First-principles data

Pb substituting for Sn in Na10SrSn12 (space group I-43m) (1 in 24) was studied in HSE, where its ΔE_sub equals 0.07 eV.

Au_Rh (site 1 of 2) in NbRh (space group Pmma) (1 in 12) was studied in GGA-PBEsol, where its ΔE_sub equals 0.52 eV.

Within DFT-LDA, I_Se in CdZn5SeTe5 (space group P3m1) (1 in 4) (remark: doubtful: it includes the strain energy of another functional's geometry) is found to have a ΔE_sub of 1.15 eV.

Within MACE-MPA-0 (machine-learned potential), Cd substituting for Si in ZrSiO4 (space group I41/amd) (1 in 6) is found to have a ΔE_sub of 10.44 eV.

Rh_Co in A15 V3Co (1 in 8) was studied in GGA-PBEsol, where its ΔE_sub equals -0.34 eV.

Nb_Zr in ZrTi3Au4 (space group P4mm) (1 in 4) was studied in HSE, where its ΔE_sub equals 0.60 eV.

Within HSE, Se_Si in stishovite (SiO2) (space group P42/mnm) (1 in 8) (remark: doubtful: it includes the strain energy of another functional's geometry) is found to have a ΔE_sub of 9.75 eV.

Br_Cl in K2OsO2Cl4 (space group I4/mmm) (1 in 16) was studied in PET-OMat-S (machine-learned potential), where its ΔE_sub equals 0.46 eV.

W_Zr in ZrSe3 (space group P21/m) (1 in 12) was studied in SCAN+rVV10 (remark: doubtful: the k-mesh, or the interpolation on it, may be too coarse), where its ΔE_sub equals 4.47 eV.

Within GGA-PBEsol, Zn_Ag in Sc4Ag2CuAl (space group R-3m) (1 in 8) is found to have a ΔE_sub of -0.30 eV.

Se substituting for S (site 6 of 6) in MgPb3Sn2S6 (space group P3m1) (1 in 18) was studied in PET-OMat-S (machine-learned potential), where its ΔE_sub equals 0.08 eV.

Within HSE, Zr_Ti (site 2 of 3) in Ti5Al2N3 (space group R-3m) (1 in 20) is found to have a ΔE_sub of 0.56 eV.

In_Zn in Ba3Zn2P4 (space group C2/m) (1 in 8) was studied in r2SCAN+D3(BJ) (remark: doubtful: it includes the strain energy of another functional's geometry), where its ΔE_sub equals 0.42 eV.

Mn substituting for Rh in CaAgRhH6 (space group F-43m) (1 in 4) was studied in HSE, where its ΔE_sub equals 3.12 eV.

Rh_Ge in L12 Ni3Ge (space group Pm-3m) (1 in 8) was studied in DFT-LDA (remark: doubtful: it includes the strain energy of another functional's geometry), where its ΔE_sub equals 2.34 eV.

Cu_Ge in chalcopyrite CdGeP2 (space group I-42d) (1 in 10) was studied in HSE (remark: doubtful: it includes the strain energy of another functional's geometry), where its ΔE_sub equals 2.80 eV.

Ag_Ti in TiTaAl4 (space group Cmcm) (1 in 6) was studied in r²SCAN, where its ΔE_sub equals 1.99 eV.

Within HSE, Si_B (site 1 of 2) in GaB4P5 (space group Imm2) (1 in 12) (remark: doubtful: the cell isn't fully relaxed) is found to have a ΔE_sub of 1.74 eV.

Ti_V in VCrB2 (space group Amm2) (1 in 7) was studied in r2SCAN+SOC, where its ΔE_sub equals -0.16 eV.

Within r²SCAN, Ti_Nb in PdNb2S6 (space group C2/m) (1 in 6) (remark: doubtful: it includes the strain energy of another functional's geometry) is found to have a ΔE_sub of -0.07 eV.

Si_In (site 1 of 3) in In3Ga3B2As8 (space group Pm) (1 in 6) was studied in PET-OMat-S (machine-learned potential), where its ΔE_sub equals 0.64 eV.

W_Ta in L12 TaIr3 (1 in 8) was studied in TM (remark: doubtful: it includes the strain energy of another functional's geometry), where its ΔE_sub equals 1.52 eV.

Ag substituting for Cu in Hf3Cu2Al7 (space group C2/m) (1 in 6) was studied in BEEF-vdW (remark: doubtful: it includes the strain energy of another functional's geometry), where its ΔE_sub equals 0.81 eV.

Within r²SCAN, N_O (site 4 of 6) in RbMnO2 (space group P-1) (1 in 12) (remark: not the ground state) is found to have a ΔE_sub of 3.47 eV.

Ta_Zr in Hf2ZrRhAu2Al3 (space group Amm2) (1 in 4) was studied in PET-OMAD-S (machine-learned potential), where its ΔE_sub equals 1.26 eV.

Within GGA-PBEsol, Al_Hg in HgCr2Se4 (space group I41/amd) (1 in 4) is found to have a ΔE_sub of -0.93 eV.

Within PET-OMat-S (machine-learned potential), a vanadium dopant on an Ag site in orthorhombic AgCNS (1 in 8) is found to have a ΔE_sub of -0.14 eV.

Ru_Ir (4-fold site) in Y2Ir3PdGa4 (space group C222) (1 in 9) was studied in mBEEF (remark: doubtful: it includes the strain energy of another functional's geometry), where its ΔE_sub equals 0.54 eV.

Within GGA-PBEsol, Ga_B in AlB2 (space group P6/mmm) (1 in 48) is found to have a ΔE_sub of 3.30 eV.

Al_In in InGaSb2 (space group Pmc21) (1 in 8) was studied in SCAN+rVV10 (remark: doubtful: it includes the strain energy of another functional's geometry), where its ΔE_sub equals -0.06 eV.

Within GGA-PBEsol, Mg substituting for V in CV2 (space group P-3m1) (1 in 18) is found to have a ΔE_sub of 2.52 eV.

Se substituting for Br in Tl2PdCl3Br (space group Amm2) (1 in 4) was studied in PET-OMat-S (machine-learned potential), where its ΔE_sub equals 1.65 eV.